Calculated properties

La<sub>3</sub>NiWO<sub>6</sub>S<sub>3</sub> (P6<sub>3</sub>/m, no. 176)
functional: r2SCAN
net magnetic moment μ: 0.07 Bohr magnetons per atom

La<sub>3</sub>BiAs (lanthanum bismuth arsenide) (Pnma, no. 62)
functional: r2SCAN+rVV10
net magnetic moment μ: 0.19 Bohr magnetons per atom

TiVMoMn intermetallic (P4mm, no. 99)
functional: r2SCAN
net magnetic moment μ: 0.00 Bohr magnetons per atom

K3CeNp3S8 (R-3m)
functional: r2SCAN+rVV10
net magnetic moment μ: 0.00 Bohr magnetons per atom

UTe4Cl6 (C2/m)
functional: r2SCAN+rVV10
net magnetic moment μ: 0.18 Bohr magnetons per atom

CePt<sub>2</sub>In<sub>2</sub> intermetallic (P2<sub>1</sub>/m, no. 11)
functional: r2SCAN
net magnetic moment μ: 0.00 Bohr magnetons per atom

CrPd12Zn3 (P4/mmm)
functional: r2SCAN
net magnetic moment μ: 0.00 Bohr magnetons per atom

RbCu<sub>2</sub>HfCl<sub>8</sub> (rubidium copper hafnium chloride) (P-1, no. 2)
functional: r2SCAN+rVV10
net magnetic moment μ: 0.00 Bohr magnetons per atom

Ce4N2Se3 (C2/c)
functional: r2SCAN
net magnetic moment μ: 0.44 Bohr magnetons per atom

Pd<sub>3</sub>GaO<sub>6</sub> (palladium gallium oxide) (Cmmm, no. 65)
functional: r2SCAN
net magnetic moment μ: 0.00 Bohr magnetons per atom

Eu<sub>2</sub>CdP<sub>2</sub> (europium cadmium phosphide) (Cmc2<sub>1</sub>, no. 36)
functional: r2SCAN+rVV10
net magnetic moment μ: 2.80 Bohr magnetons per atom

Tl<sub>2</sub>CaMnI<sub>6</sub> (thallium calcium manganese iodide) (R3, no. 146)
functional: r2SCAN+U+rVV10
net magnetic moment μ: 0.00 Bohr magnetons per atom